compound & symmetry & functional & maximum polar LO phonon wavenumber [cm-1] \\
\hline
tetragonal Tl₆SeI₄ & P4/mnc & r2SCAN and r2SCAN+rVV10 & 141 \\
tetragonal In₂Ba₂O₅ & P4/mmm & r2SCAN & 742 \\